First-principles data

ordered Sr0.4Ca0.6F2 (R-3m, rhombohedral)
functional: DFT-HSE06
calculated smallest direct band-gap energy Eg,dir: 8.89 eV

AlAgF8 (C2/m, monoclinic), no spin
functional: r2SCAN+rVV10
volume per atom: 13.0 Å^3/atom

Al2In2Sc6Y2Ba2O3 (I4/mmm, tetragonal)
functional: DFT-r2SCAN
formation energy: -1.38 eV per atom

Fe2Si4O11 (P-1, triclinic)
functional: r2SCAN+U
site magnetic moment (max.): 3.66 μB
spontaneous magnetization: 0.00 T
magnetic energy difference ΔE = E_other − EFM (lowest-energy other order): -206 meV per magnetic atom

B2 iron rhodium
functional: DFT-r2SCAN
total magnetic moment per atom: 2.21 μ_B/atom
measured: saturation moment per atom 1.85 μB (CsCl-type, polycrystal, 52.0 at.% Rh; high-temperature ferromagnetic phase, extrapolated to 0 K, magnetization)

LiMn11Ge11O36C (P1, triclinic)
functional: DFT-HSE06
crystallographic density Dx: 4.73 g cm⁻³
ΔE vs. competing phases: 46 meV atom⁻¹

RaBON (R-3c, rhombohedral)
functional: G0W0 from r2SCAN
calculated Eg (G0W0): 4.20 eV

CaBa2CsGe4 (Pmmn, orthorhombic)
functional: DFT-r2SCAN
volume per atom: 32.5 Å^3/atom